Calculated properties

The band of the Si-O stretch of O bonded to Hf and Si (mixed with the symmetric Hf-O stretch of O bonded to Hf and Si; the higher in wavenumber of 2 such; one mode per cell) at the reacting site after the step Hf-O-H* + SiH3(NiPr2) → Hf-O-SiH3* + HNiPr2 (earlier: HfCl4 binds at O-H and loses Cl as HCl, then H2O replaces the grafted group's Cl with OH, releasing HCl (three times)) on α-cristobalite SiO2(101) with 4.9 single silanols per nm² (1.6 nm² cell) was studied in PBEsol (remark: not checked against measurements; the product may have lower forms; rough, from few k-points), where its infrared intensity (per cell, summed over both in-plane directions) equals 280 km/mol.